reaction MoCpN* → MoN* + (Cp)* on Mo(110)
functional: harmonic transition-state theory on RPBE//rev-vdW-DF2
lg(k_fwd/s⁻¹) at 200 °C: 2.9
lg(k_fwd/s⁻¹) at 300 °C: 4.6
lg(k_fwd/s⁻¹) at 400 °C: 5.9
log₁₀(k_−1/s⁻¹), reverse step, per site with θ = 1 for each reacting adsorbate, T = 300 °C: 7.4

the reaction Ru(C2H5)(CO)2* → Ru(CO)2* + C2H5* on Ru(10-15)
functional: harmonic transition-state theory on r2SCAN+rVV10//rev-vdW-DF2
remark: the same calculation in rev-vdW-DF2 missed its lab check on barriers
lg(k_fwd/s⁻¹) at 200 °C: 10.5
lg(k_fwd/s⁻¹) at 300 °C: 11.1
lg(k_fwd/s⁻¹) at 400 °C: 11.6
log₁₀(k_−1/s⁻¹), reverse step, per site with θ = 1 for each reacting adsorbate, T = 300 °C: 9.8

the reaction SiHCl2* → SiHCl* + Cl* on Rh(211)
functional: harmonic transition-state theory on optB88-vdW//rev-vdW-DF2
remark: the same calculation in rev-vdW-DF2 missed its lab check on barriers
lg(k_fwd/s⁻¹) at 200 °C: 12.2
lg(k_fwd/s⁻¹) at 300 °C: 12.2
lg(k_fwd/s⁻¹) at 400 °C: 12.3
log₁₀(k_−1/s⁻¹), reverse step, per site with θ = 1 for each reacting adsorbate, T = 300 °C: 5.2

splitting of CHNH* into co-products CH* and NH* on the (111) face of copper
functional: harmonic transition-state theory on optB88-vdW//rev-vdW-DF2
remark: the same calculation in rev-vdW-DF2 missed its lab check on barriers
lg(k_fwd/s⁻¹) at 200 °C: -3.7
lg(k_fwd/s⁻¹) at 300 °C: -0.9
lg(k_fwd/s⁻¹) at 400 °C: 1.1
log₁₀(k_−1/s⁻¹), reverse step, per site with θ = 1 for each reacting adsorbate, T = 300 °C: 6.3